Simulation summary

polar orthorhombic (Pca21) ZrO2 with Y on 6.25% of the cation sites and compensating vacancies on 1.56% of the O sites, (001) film at +3% biaxial strain, one quasi-random Zr30Y2O63 cell / r2SCAN+rVV10 / effective coordination number of Y: 6.3 / mean bond distance of Y to its bonded neighbours: 2.286 Å / effective coordination number of Zr: 6.3 / mean bond distance of Zr to its bonded neighbours: 2.152 Å / effective coordination number of O: 3.2 / mean bond distance of O to its bonded neighbours: 2.159 Å
t-Hf0.5Zr0.5O2:Y (P42/nmc) with 6.25% Y on the cation sublattice and 1.56% charge-compensating V_O on the O sublattice, coherent with the (111) plane of the polar phase at +1% biaxial strain, in its own most stable orientation, one SQS supercell (Hf15Zr15Y2O63) / r2SCAN+rVV10 (remark: the tetragonal cell is distorted, and is tetragonal only on average) / effective coordination number of Y: 7.6 / mean bond distance of Y to its bonded neighbours: 2.320 Å / effective coordination number of Hf: 6.5 / mean bond distance of Hf to its bonded neighbours: 2.132 Å / effective coordination number of Zr: 6.6 / mean bond distance of Zr to its bonded neighbours: 2.149 Å